Simulation summary

- RuSn4 (I4/mmm): DFT (r2SCAN) plasma frequency 4.74 eV, rms Fermi velocity 6.94 ×10⁵ m/s, resistivity times mean free path 16.0 ×10⁻¹⁶ Ω m², lowest plasma frequency 3.84 eV, highest plasma frequency 5.14 eV, resistivity times mean free path along best axis 13.4 ×10⁻¹⁶ Ω m²